Calculated properties

Formula; System; Functional; Result
intermediate in the aqueous cleavage of the Si-O bond of Si(OH)2-O in the ring Si(OH)2O(SiH2O)2 (a cluster model of strained SiO2) by two HF; "3 further explicit waters, etchant at 1 mol/L, its parts already together, associative path; at this point: adduct"; ωB97M-V/SMD//B3LYP-D4; "Si-O Wiberg bond order (bond to the leaving group) 0.50; intrinsic atomic orbital charge on the central Si 1.91 e; intrinsic atomic orbital charge on the leaving O -1.00 e; Si-F Wiberg bond order (new bond) 0.49"
the second transition state in the aqueous cleavage of the Si-O bond of Si(CH3)2-O in the ring Si(CH3)2O(SiH2O)3 (a cluster model of a low-k organosilicate) by OH⁻; "3 further explicit waters, etchant at 1 mol/L, associative path; at this point: Si-O breaks"; ωB97M-V/SMD//B3LYP-D4; "Si-O Wiberg bond order (bond to the leaving group) 0.19; intrinsic atomic orbital charge on the central Si 1.66 e; intrinsic atomic orbital charge on the leaving O -1.04 e"